La2Pd2Au3 (C2/m), neutral Pd-on-Au antisite (12-fold site), 28-atom cell / r²SCAN / mean outward shift of the defect site's first shell of neighbours -0.024 Å / largest shift of a host atom 0.043 Å
tetragonal EuFe₂Si₂ (I4/mmm, #139), Ba_Eu, site fraction 1/5 / PBEsol / density of states within about 0.4 eV of the Fermi level 1.732 states/eV per atom / spin polarisation near the Fermi level 62.70 % / net spin moment of the cell 23.69 μB / largest spin moment on one atom 6.615 μB